DFT results

According to scalar-relativistic r2SCAN, the sodium–antimony neutral-atom pair in isolation (lowest-lying state found, classical elastic scattering, repulsive part of the interaction, vs. relative kinetic energy) (remark: not checked against measurements) has a momentum-transfer cross section (at 100 eV) of 3.63 Å², a momentum-transfer cross section (at 300 eV) of 2.20 Å², a momentum-transfer cross section (at 1000 eV) of 1.08 Å² and a momentum-transfer cross section (at 3000 eV) of 0.508 Å².